Computed values

Li3Zr4F19 (P-1)
functional: HSE06
calculated least direct gap: 8.10 eV
calculated band gap with spin-orbit coupling: 8.10 eV

cobalt(II) orthosilicate (Co2SiO4) (Imma)
functional: HSE06
calculated least direct gap: 3.84 eV

CeAgPa2O8 (F222)
functional: HSE06
calculated least direct gap: 2.08 eV
calculated band gap with spin-orbit coupling: 1.86 eV

C12H22N4O10 (P-1)
functional: HSE06
calculated least direct gap: 5.96 eV
calculated band gap with spin-orbit coupling: 5.96 eV

lithium tungsten oxide-IV
functional: r²SCAN
calculated least direct gap: 4.27 eV
calculated band gap with spin-orbit coupling: 4.14 eV
observed: Li2WO4 (R-3): optical gap = 3.5 eV (indirect-transition Tauc fit, Kubelka-Munk Tauc plot)

Cs2KVBr6 (Fm-3m)
functional: HSE06
calculated least direct gap: 2.84 eV

spinel cadmium indium oxide (Fd-3m)
functional: HSE06
calculated least direct gap: 2.61 eV
calculated band gap with spin-orbit coupling: 2.52 eV

ZrSb4O12 (I4/mmm)
functional: HSE06
calculated least direct gap: 3.07 eV
calculated band gap with spin-orbit coupling: 3.00 eV
calculated least direct gap with spin-orbit coupling: 3.07 eV

KLiSnSe2 (C2/m)
functional: HSE06
calculated least direct gap: 1.90 eV
calculated band gap with spin-orbit coupling: 1.59 eV
calculated least direct gap with spin-orbit coupling: 1.85 eV

KCoVS3 (P21/m)
functional: HSE06
calculated least direct gap: 1.63 eV

Sr6PaO8 (Fm-3m)
functional: HSE06
calculated least direct gap: 1.15 eV

IrSbAs (P21/c)
functional: r²SCAN
calculated least direct gap: 0.73 eV
calculated band gap with spin-orbit coupling: 0.25 eV
observed: IrSbAs (phase not stated): band gap = 0.4 eV (ceramic, thermal gap, approximate, from data up to 800 K, resistivity vs temperature)

Cs2KSn2Br7 (I4/mmm)
functional: HSE06
calculated least direct gap: 1.36 eV
calculated band gap with spin-orbit coupling: 1.14 eV
calculated least direct gap with spin-orbit coupling: 1.14 eV

AuC3NH5Cl (P21/m)
functional: HSE06
calculated least direct gap: 4.57 eV
calculated band gap with spin-orbit coupling: 4.20 eV
calculated least direct gap with spin-orbit coupling: 4.38 eV

Ba2CrO4 (P21/m)
functional: HSE06
calculated least direct gap: 3.48 eV

C12H22CoN4O6 (P-1)
functional: r2SCAN+rVV10
calculated least direct gap: 1.79 eV